First-principles data

compound; symmetry; theory; remark; result; experimental value
Ti2MoB2; P4/mbm; r2SCAN; -; magnetization M 0.0 Bohr magnetons per atom; -
Fm-3m CaF2(111) on P63/mmc InSe(0001), fit 2; -; r²SCAN+rVV10 with HSE06 band edges; -; "valence band offset ΔEv (positive if lower in InSe) -3.76 eV; conduction band offset ΔEc (positive if lower in InSe) 4.62 eV"; -
SrMg (100)/BeO (101̄0) junction; -; r²SCAN+rVV10; -; "minimum distance across the interface d_min 2.48 angstrom; interfacial dipole 0.149 eV"; -
NaF (100)/K₂PdCl₄ (001) junction; -; r²SCAN+rVV10; -; "work of separation W_sep 0.194 J m-2; minimum distance across the interface d_min 2.66 angstrom; interfacial dipole 0.928 eV"; -
MgS (100)/orthorhombic CsPbBr₃ (010) junction; -; r²SCAN+rVV10; -; "work of separation W_sep 0.440 J m-2; minimum distance across the interface d_min 2.79 angstrom; interfacial dipole 0.0622 eV"; -
Pt (111)/Nb (111) junction, fit 3; -; r²SCAN+rVV10; -; "work of separation W_sep 5.32 J m-2; minimum distance across the interface d_min 2.53 angstrom; work function difference (Pt minus Nb) 1.86 eV"; -
Sr₄As₂O (001)/AlInN₂ (010) [wurtzite (10-10)] junction; -; r²SCAN+rVV10; -; "work of separation W_sep 1.24 J m-2; minimum distance across the interface d_min 2.40 angstrom; interfacial dipole -1.36 eV"; -
MgHg2ZnS4; Pmn21; HSE06; -; "calculated direct gap Eg^dir 1.90 eV; calculated Eg^SOC 1.89 eV"; -
PbClF (001)/cubic GeTe (100) junction; -; r²SCAN+rVV10; -; "work of separation W_sep 0.457 J m-2; minimum distance across the interface d_min 2.95 angstrom; interfacial dipole 0.289 eV"; -
In₀.₁₈₇₅Ga₀.₈₁₂₅As₀.₆₂₅Sb₀.₃₇₅/GaSb₀.₅₆₂₅As₀.₄₃₇₅, (001) orientation, at the in-plane lattice constant of InP; -; HSE06 + SOC; -; "conduction band offset ΔEc (positive if lower in In₀.₁₈₇₅Ga₀.₈₁₂₅As₀.₆₂₅Sb₀.₃₇₅) 0.224 eV; valence band offset ΔEv (positive if lower in GaSb0.5625As0.4375) -0.0834 eV; calculated bandgap of In₀.₁₈₇₅Ga₀.₈₁₂₅As₀.₆₂₅Sb₀.₃₇₅ 0.552 eV; calculated bandgap of GaSb0.5625As0.4375 0.693 eV"; -
HfTi3Fe4Sb4; I-42m; r2SCAN; -; K0 107 GPa; -
GdNbO₄ (110) covered by hexagonal GaN (101̄0); -; r²SCAN+rVV10 with HSE06 band edges; 4f levels left out; "valence band offset ΔEv (positive if lower in GdNbO₄) 1.53 eV; conduction band offset ΔEc (positive if lower in GdNbO₄) -0.457 eV"; -
Fm-3m Al(100) on 4H SiC(10-10); -; r²SCAN+rVV10; this method failed a lab check: work of separation; work of separation W_sep 2.91 J m-2; -
tetragonal Au₂La₄O₉; P4̄2₁c, #114; r2SCAN; -; calculated direct gap Eg^dir 2.30 eV; -
SrS (100)/Sr₂Si (001) junction; -; r²SCAN+rVV10; -; "work of separation W_sep 0.685 J m-2; minimum distance across the interface d_min 2.96 angstrom; interfacial dipole -0.437 eV"; -
HfN (100) contact to monolayer antimonene; -; r²SCAN+rVV10; -; "energy per unit area to separate the interface into unrelaxed slabs 1.74 J m-2; interface distance d 2.96 angstrom; WF of the contact 2.30 eV; E_vac(with sheet) − E_vac(without sheet) 1.61 eV"; -
Au (110)/ScF₃ (110) junction, fit 2; -; r²SCAN+rVV10; this method failed a lab check: work of separation; work of separation W_sep 0.329 J m-2; -
Ta₂C (011̄1) on cubic ZnS (110); -; r²SCAN+rVV10 with HSE06 band edges; this method failed a lab check: a barrier's change between two metals on one substrate; "Schottky barrier to the conduction band 0.953 eV; Schottky barrier to the valence band 2.45 eV"; -
MgCl₂ (0001)/cubic ZnS (110) junction; -; r²SCAN+rVV10; -; "work of separation W_sep 0.162 J m-2; minimum distance across the interface d_min 3.37 angstrom; interfacial dipole -0.0624 eV"; -
MgAl₂O₄ (110) covered by LiBr (100); -; r²SCAN+rVV10 with HSE06 band edges; -; "valence band offset ΔEv (positive if lower in MgAl₂O₄) 1.01 eV; conduction band offset ΔEc (positive if lower in MgAl₂O₄) -0.128 eV"; -
rhombohedral LaAlO₃ (101̄4) covered by La₂Hf₂O₇ (110); -; r²SCAN+rVV10 with HSE06 band edges; -; "valence band offset ΔEv (positive if lower in LaAlO₃) 0.120 eV; conduction band offset ΔEc (positive if lower in LaAlO₃) 0.781 eV"; -
cubic Cr₃Si (trichromium silicide); Pm3̄n, #223; r2SCAN; -; "crystallographic density Dx 6.67 g/cm³; energy above the lowest-energy combination of other phases -17 meV per atom; atomization energy per atom 3.94 eV atom⁻¹; DOS at the Fermi level 0.58 per eV per atom"; density = 6.4 g/cm³ (cubic, 298 K)
orthorhombic ZnCd₂HgS₄; Pmn2₁, #31; r2SCAN; -; volume 24 Å^3/atom; -
monoclinic MoO₂ (010) on ε-GaSe (0001); -; r²SCAN+rVV10 with HSE06 band edges; this method failed a lab check: a barrier's change between two metals on one substrate; "Schottky barrier to the conduction band 1.71 eV; Schottky barrier to the valence band 0.0677 eV"; -